Calculated properties

| crystal | symmetry | theory | result |
|---|---|---|---|
| BaYPt2 | P4/mmm | HSE06 | lowest zone-centre optic mode frequency (negative when imaginary) 50.69 cm⁻¹ |
| BaSr3Pd4Ag2 | C2 | r2SCAN | mean atomic volume 25.0 Å³/atom |